Simulation summary

According to DFT (r2SCAN), a dilute S dopant in Cu₉In₄ (P-43m) (remark: it replaces Cu) has an enthalpy of solution at saturation of 1.73 eV and a solute misfit volume of 6.1 Å³ per solute atom.